Q: What does PET-OMAD-S (machine-learned potential) give for BaMg4Ga2Pb (P4/mmm)?
A: The formation enthalpy is -0.26 eV per atom.

Task: estimate the rev-vdW-DF2 result for Pb3ZnSnTe5 (R3m).
Answer: formation enthalpy -0.40 eV per atom

Q: What does GGA-PBEsol give for RbAgHfF6 (P312)?
A: The atomic volume is 20.0 Å³ per atom.

Q: What does GGA-PBEsol give for Rb3BrI2 (P-3m1)?
A: The Debye temperature Θ_D from the average sound velocity is 118.2 K.

Q: What does HSE give for K2CdBr4 (C2/m)?
A: The atomic volume is 33.3 Å³ per atom.

Task: estimate the LDA result for Zn2HfSnO6 (P21/c) (remark: doubtful: it includes the strain energy of another functional's geometry).
Answer: mixing enthalpy with respect to Pnma ZnHfO3 and Pnma ZnSnO3 0.092 meV per atom

Q: What does GGA-PBEsol give for two-layer pseudowollastonite (CaSiO3) (C2/c) (+2% biaxial strain in the (001) plane) (remark: without LO-TO splitting)?
A: The highest Γ-point phonon frequency is 1138 1/cm.

Q: What does GGA-PBEsol give for CsK3AuCl3 (Pm-3m)?
A: The atomic volume is 35.3 Å³ per atom.

Task: estimate the GFN1-xTB (tight binding) result for Si5GeSn4 (R3m).
Answer: atomic volume 26.4 Å³ per atom

Q: What does HSE give for Cu3AsSeS3 (R3m)?
A: The atomic volume is 19.2 Å³ per atom.

Q: What does r²SCAN give for hexagonal diamond Si (P63/mmc) (uniaxial [0001] strain of -0.5%)?
A: The cell parameter a is 3.832 Å, the c-axis lattice parameter is 6.304 Å, the ρ is 2.327 g/cc, the mean nearest-neighbour (NN) spacing is 2.350 Å, the minimum first-shell coordination distance d_min of Si is 2.350 Å and the longest Si–neighbour distance in the first coordination sphere is 2.361 Å.
In the lab, unstrained Si (diamond cubic, Fd-3m) shows a density of 2.34 g/cm³ (293 K). In the lab, unstrained Si (δ-Si, α-La type, P63/mmc) shows a = 3.8, c = 6.28 Å (decompressed from β-Si).

Task: estimate the SevenNet-l3i5+D3(BJ) (machine-learned potential) result for Li3Au3HF5 (Cm).
Answer: Debye temperature Θ_D from the average sound velocity 219.3 K

Task: estimate the mBEEF result for SrZnCdF6 (P312) (biaxial ε_∥ = +2%, (0001) plane).
Answer: elastic strain energy 2.650 meV per atom and average in-plane stress (tensile positive) 1.255 GPa

Task: estimate the HSE result for Ti2AlC (R3m).
Answer: theoretical bandgap energy 0.00 eV
As measured, Ti2AlC (MAX phase, P63/mmc) has a band gap of 0 eV (a metal, no gap).

Task: estimate the GGA-PBEsol result for HfTi2InB (P4/mmm).
Answer: density of states within about 0.2 eV of the Fermi energy 0.675 states/eV per atom, shear modulus (VRH average) 95.89 GPa, VRH-averaged elastic modulus E 232.1 GPa, C11 295.5 GPa, C12 58.83 GPa and C13 43.06 GPa

Q: What does HSE give for Au3Zn2Al (Cmmm) (at 5 GPa)?
A: The lowest q = 0 optical phonon frequency ν_opt (minus sign if imaginary) is 18.25 1/cm.

Task: estimate the PET-OMAD-S (machine-learned potential) result for ZrTi2Al4 (I4/mmm) (remark: without LO-TO splitting).
Answer: highest Γ-point phonon frequency 393 1/cm

Task: estimate the WC result for CoRuPd2Si2 (P-4m2).
Answer: density of states within about 0.4 eV of the Fermi energy 0.805 states/eV per atom, DOS spin polarization near E_F -43.50 % and largest on-site spin moment 1.199 μ_B

Q: What does PET-OMat-S+D3(BJ) (machine-learned potential) give for KN3 (R-3m)?
A: The lowest q = 0 optical phonon frequency ν_opt (minus sign if imaginary) is 130.6 1/cm.

Task: estimate the HSE06+D3 result for SiCl3 (R-3).
Answer: theoretical min. direct gap 6.593 eV

Q: What does HSE give for TiWV2Ge2 (P4mm)?
A: The lowest q = 0 optical phonon frequency ν_opt (minus sign if imaginary) is 97.56 1/cm.

Q: What does HSE give for W2TaMo3 (P4mm)?
A: The C33 is 506.7 GPa, the C44 is 116.7 GPa, the VRH Poisson's ratio is 0.297, the longitudinal sound speed in the polycrystalline material is 5.695 km s⁻¹, the transverse sound velocity v_t of the polycrystalline aggregate is 3.061 km s⁻¹ and the Debye temperature Θ_D from the average sound velocity is 404.5 K.

Q: What does r²SCAN give for Ca2LaNbO6 (R3) (biaxial ε_∥ = -2%, (0001) plane)?
A: The atomic volume is 14.1 Å³ per atom.

Task: estimate the HSE result for LuNi3Cu2 (P6/mmm).
Answer: atomic volume 13.6 Å³ per atom